Computed values

SF6 adsorbed on amorphous HfO2 with 6.7 F per nm², non-dissociative adsorption, θ = 0.84 nm⁻² | r²SCAN+rVV10 (remark: one small patch, and a learned potential made the glass; the surface is metastable, as it has a lower form) | shortest F-Hf bond length between adsorbate and surface 2.77 Å | maximum change in S–F bond length upon adsorption 0.032 Å